Computed values

transition-state theory on RPBE//r²SCAN+rVV10 predicts that the reaction H* + H* → H2(g) (recombinative desorption) at neighbouring atoms of two dimers in one row (Si-H and Si-H) on otherwise uncovered silicon (001) surface with 2×1 periodicity (2.36 nm² cell) (remark: r2SCAN+rVV10 missed its lab check on barriers; a bare dimer is flat rather than buckled in some state; the reference surface relaxed to a lower form) has a lg(k/s⁻¹) at 400 °C of -1.1, a lg(k/s⁻¹) at 600 °C of 2.4, a lg(k/s⁻¹) at 800 °C of 4.6 and a lg(k/s⁻¹) at 1000 °C of 6.1. transition-state theory on HSE06-D3(BJ)//r²SCAN+rVV10 predicts that the etch step (*O)3SiF + HF(g) + iPrOH(g) → (*O)2SiF2 + *OH + CH3(CH(CH3)(OH))(g) (HF breaking the Si-O back bond, with iPrOH as the proton's relay) on (101) surface of α-cristobalite SiO2 with a single-silanol density of 4.9 nm⁻² (1.63 nm² cell) (remark: r2SCAN+rVV10 missed its lab check on barriers; a higher saddle may lie on the way; a lower path may exist; the products lie above the transition state) has a log10 of the forward rate constant (s⁻¹) at 25 °C, starting from the adsorbed reactant of -14.8, a log10 of the forward rate constant (s⁻¹) at 250 °C, starting from the adsorbed reactant of -3.4 and a log10 of the forward rate constant (s⁻¹) at 600 °C, starting from the adsorbed reactant of 2.7. transition-state theory on HSE06-D3(BJ)//r²SCAN+rVV10 with a CCSD(T) cluster correction gives the reaction CH3* + H* → CH4(g) (recombinative desorption) at two neighbouring rebonded atoms at a step's foot (Ge-CH3 and Ge-H) on otherwise Cl-terminated Si(001)-(2×1) with rebonded SB steps (4.73 nm² cell) (remark: r2SCAN+rVV10 missed its lab check on barriers; a state with two lone dangling bonds may have a lower, spin-polarized form) a lg(k/s⁻¹) at 400 °C of -6.9, a lg(k/s⁻¹) at 600 °C of -2.3, a lg(k/s⁻¹) at 800 °C of 0.6 and a lg(k/s⁻¹) at 1000 °C of 2.6.